Computed values

## free-standing Hf$_{0.5}$Zr$_{0.5}$O$_2$ slab (parent phase: tetragonal P42/nmc, orientation: (112), cation layers: 8), indexing cell: 3.6 × 3.6 × 5.2 Å, cation order: alternating Hf/Zr planes, H$_2$O coverage: 5 per 37 Å² cell on each face
LDA on r²SCAN+rVV10 geometries results
remark: not checked against measurements; it may have no barrier to the lower form; only metastable
energy relative to the bulk monoclinic (P21/c) phase and free H2O at 0 K: -328.9 meV per cation

## freestanding (011)-oriented antipolar Pbca ZrO$_2$ thin film with a thickness of 8 cation layers, Miller indices referred to a 10.1 × 5.3 × 5.1 Å cell, 6 H$_2$O adsorbed per 74 Å² surface cell on each side
one-shot HSE06 on r²SCAN+rVV10 orbitals and geometries results
remark: not checked against measurements
energy relative to the bulk monoclinic (P21/c) phase and free H2O at 0 K: 33.0 meV per cation